r2SCAN run on Ag2ZnSnS4 (I-42m), +1% biaxial strain in the (001) plane (remark: without LO-TO splitting) finished: top optical phonon = 332 cm-1
PBEsol run on Ga4NP2Sb (P3m1) finished: lowest optical phonon at the zone centre (negative if imaginary) = 42.02 cm⁻¹
HSE06 run on ZrPt2Zn (P4/mmm) finished: lowest optical phonon at the zone centre (negative if imaginary) = 68.25 cm⁻¹
r2SCAN run on gray antimony (Sb), +3% biaxial strain parallel to (10-10), zero out-of-plane strain finished: density of states within about 0.2 eV of the Fermi level = 0.066 states/eV per atom, energy relative to the unstrained cell = 13.07 meV/atom, mean in-plane stress, positive in tension = 2.038 GPa